HSE06 run on cubic BN, V_B–O_N complex, charge 0, spin 1, about C3v symmetry, nucleus: B with 4 N at 1.51 to 1.58 Å, 1.51 Å from the atom with the most spin, mean of 3 alike (remark: in a test radical the isotropic part was over 25% off the all-electron value) finished: smallest-magnitude principal value of the ¹¹B hyperfine tensor = -6.14 MHz, intermediate-magnitude principal value of the ¹¹B hyperfine tensor = -9.17 MHz, boron-11 HFC principal value (largest in magnitude) = -9.92 MHz, core-polarization correction to the ¹¹B Fermi-contact hyperfine coupling = 0.91 MHz
HSE06 run on 3C-SiC (F-43m), B on C's site next to B on Si's site, 3C polytype, charge -1, spin 1/2, about C3v symmetry, nucleus: B with 3 Si at 1.93 Å and 1 B at 2.06 Å, part of the defect and with the most spin (remark: in a test radical the isotropic part was over 25% off the all-electron value) finished: smallest-magnitude principal value of the ¹¹B hyperfine tensor = 28.4 MHz, intermediate-magnitude principal value of the ¹¹B hyperfine tensor = 28.4 MHz, boron-11 HFC principal value (largest in magnitude) = 104 MHz, core-polarization correction to the ¹¹B Fermi-contact hyperfine coupling = -30.6 MHz